At the r2SCAN ΔSCF on r2SCAN+rVV10 geometries level, a Co atom (bonded to N and 3 C, and to 3 Ru of the surface) of intact adsorbed Co(CO)3(NO) on Ru(0001) surface with a 1/4 ML p(2×2) oxygen adlayer in hcp hollow sites (θ = 0.99 nm⁻²) (remark: not checked against measurements; less sure for a transition metal in a compound) shows an E$_B$(Co 2p3/2) + φ(adsorbate-free surface) − E$_B$(Co 2p3/2 of gaseous Co(CO)$_3$(NO), site bonded to N and 3 C) of -2.71 eV, an initial-state part of the Co 2p3/2 shift (relative to Co bonded to N and 3 C in gaseous Co(CO)3(NO), after adding the adsorbate-free surface's work function) of 0.04 eV and a final-state (screening) part of the Co 2p3/2 shift (relative to Co bonded to N and 3 C in gaseous Co(CO)3(NO), after adding the adsorbate-free surface's work function) of -2.75 eV.
According to r2SCAN ΔSCF on r2SCAN+rVV10 geometries, a surface Co atom (bonded to 9 Co, and to Cl and Sn of the adsorbate; 0.1 Å above the adsorbate-free surface's top heavy atom) beside reacted SnCl4 (split into Sn (on Co) and 4 × Cl (on Co)) on bare (0001)-oriented cobalt surface (θ = 1.19 nm⁻²) (remark: its lab check passed, but had no case like this; other products may be lower; about the mean of a spin-split line) has a Co 2p3/2 chemical shift referenced to the substrate's own Co 2p3/2 line of -0.14 eV, a ΔBE_initial(Co 2p3/2) vs. substrate peak of -0.15 eV and a final-state (screening) contribution to the Co 2p3/2 binding energy shift from the substrate line of 0.01 eV.
At the RPBE ΔSCF on r2SCAN+rVV10 geometries level, a Co atom (in C11H10Co2O5; bonded to 5 C and Co, and to Ti of the surface) of the adsorbed product of the step CCTBA → CO* + C11H10Co2O5* (CCTBA dissociates at its Co-C bond) on bare, unpassivated (100) TiN (θ = 0.86 nm⁻²) (remark: not checked against measurements; the product may have lower forms; less sure for a transition metal in a compound) shows a core-level Co 2p3/2 binding-energy shift (relative to Co bonded to 5 C and Co in gaseous CCTBA, after adding the adsorbate-free surface's work function) of -4.08 eV.